We ran DFT-PBEsol on rhombohedral TiZnBr$_{6}$ [R-3] (remark: doubtful) and found that its electron effective mass is 1.35 m0.